Simulation summary

[r2SCAN meta-GGA] monoclinic Ga2B2N2SbAs in Pm: ΔEf = -0.13 eV atom⁻¹
[PBE+D3] orthorhombic CsRbO2 in Imm2, (100) facet, slab thickness = 10.5 Å: CBM depth below vacuum = 1.07 eV
[DFT (PBEsol)] hexagonal NbCrGe in P-62m: ΔEf = -0.33 eV atom⁻¹
[rSCAN] AlSb in F-43m (remark: doubtful: it includes the strain energy of another functional's geometry): ΔEf = -0.27 eV atom⁻¹ [experimental value: formation enthalpy = -50.2 kJ/mol (zincblende, 300 K)]